Formula, Space group, Case, Functional, Remark, Result
Sr3Sc2O6, I4/mmm, interstitial Sc, DD-RSH-CAM, -, transition level above valence band (+3/+2) 3.97 eV; transition level below conduction band (+3/+2) 1.55 eV
orthorhombic ordered Ba0.5Ca0.5Ga2O4, Imm2, H at an interstitial site, r²SCAN with HSE06 band edges, further charges may be stable, transition level above valence band (+1/-1) 4.15 eV; transition level below conduction band (+1/-1) 0.77 eV
Cu2CdGeSe4, Pmn21, Cu vacancy, DD-RSH-CAM, -, transition level above valence band (0/-1) 0.05 eV; transition level below conduction band (0/-1) 1.29 eV
orthorhombic BaNdGaO4, P212121, vacancy on the Ba sublattice, HSE06 hybrid DFT, further charges may be stable; 4f levels left out, transition level above valence band (+2/0) 0.46 eV; transition level below conduction band (+2/0) 5.02 eV; transition level above valence band (0/-2) 1.29 eV; transition level below conduction band (0/-2) 4.18 eV
orthorhombic Zr3O3N2, Cmcm, substitutional S on the N site, r²SCAN with HSE06 band edges, -, transition level above valence band (+1/-1) 3.50 eV; transition level below conduction band (+1/-1) 0.57 eV; transition level above valence band (-1/-3) 3.65 eV; transition level below conduction band (-1/-3) 0.42 eV
monoclinic Ba2Y2O5, C2/m, substitutional Mn on the Y site, r²SCAN with HSE06 band edges, further charges may be stable, transition level above valence band (+1/0) 1.77 eV; transition level below conduction band (+1/0) 2.58 eV; transition level above valence band (0/-1) 2.44 eV; transition level below conduction band (0/-1) 1.91 eV
orthorhombic ordered Ga0.2Al0.8P, Imm2, "P-on-Al antisite defect, Wyckoff position 4d (0, 0.4, 0)", HSE06 hybrid DFT, -, transition level above valence band (+2/+1) 1.34 eV; transition level below conduction band (+2/+1) 0.94 eV; transition level above valence band (+1/0) 1.46 eV; transition level below conduction band (+1/0) 0.81 eV
monoclinic Na2CaZrSi2O7F2, P21/c, "vacancy on the F sublattice, atomic position 4e: 0.13, 0.61, 0.52", r²SCAN with HSE06 band edges, further charges may be stable, transition level above valence band (+1/0) 5.34 eV; transition level below conduction band (+1/0) 1.39 eV
wurtzite AlN, P63mc, Be on Al's site next to Ge on Al's site, PBE0, -, transition level above valence band (+1/0) 0.83 eV; transition level above valence band (0/-2) 5.58 eV
4H-silicon carbide, -, substitutional Sc on the Si site, HSE06 hybrid DFT, at or just beyond a band edge in HSE06, transition level above valence band (+1/0) -0.04 eV; transition level below conduction band (+1/0) 3.18 eV
monoclinic Mg2HgSe3, Cc, "substitutional Al on the Mg site, Wyck. 4a, frac. coords. 0 0.08 0", r²SCAN+rVV10 with HSE06 band edges, -, transition level above valence band (+1/0) 2.17 eV; transition level below conduction band (+1/0) 0.03 eV
WSb2O6, P-1, "Nb on W's site, site 2i at 0.27 0.77 -0.0", DD-RSH-CAM, further charges may be stable, transition level above valence band (0/-1) 0.69 eV; transition level below conduction band (0/-1) 2.29 eV
NaY(PO4)F, C2/m, Mg on Y's site, HSE06 hybrid DFT, further charges may be stable, transition level above valence band (0/-1) 0.88 eV; transition level below conduction band (0/-1) 6.64 eV
zinc blende ZnS, F-43m, substitutional C on the S site, DD-RSH-CAM, further charges may be stable, transition level above valence band (0/-1) 1.61 eV; transition level below conduction band (0/-1) 2.47 eV; transition level above valence band (-1/-2) 2.64 eV; transition level below conduction band (-1/-2) 1.44 eV
Ge3O4, P42/mbc, "N on O's site, site 8h at 0.1 0.62 0", HSE06 hybrid DFT, further charges may be stable, transition level above valence band (0/-1) 0.59 eV; transition level below conduction band (0/-1) 2.59 eV
diamond (carbon), -, Ag on a lattice site, HSE06 hybrid DFT, -, transition level above valence band (+2/+1) 0.41 eV; transition level below conduction band (+2/+1) 4.89 eV; transition level above valence band (+1/0) 1.92 eV; transition level below conduction band (+1/0) 3.38 eV; transition level above valence band (0/-1) 2.94 eV; transition level below conduction band (0/-1) 2.36 eV